Simulation summary

formula	case	method	remark	effective coordination number of Ho	mean bond length of Ho [Å]	effective coordination number of Hf	mean bond length of Hf [Å]	effective coordination number of O	mean bond length of O [Å]
t-phase HfO2 (P42/nmc) with 12.5% Ho (cation-site basis) and 3.12% compensating O vacancies (O-site basis)	stress-free, one quasi-random Hf28Ho4O62 cell	r2SCAN+rVV10	the tetragonal cell is distorted, and is tetragonal only on average	7.8	2.334	6.7	2.135	3.5	2.154